Computed values

Ga2 N12 Sc9 Y1 in C2/m, #12 was studied in PBEsol (remark: doubtful: it includes the strain energy of another functional's geometry), where its energy of mixing from YSc3N4 and GaSc3N4 in the Cmmm structure equals 13.65 meV/atom.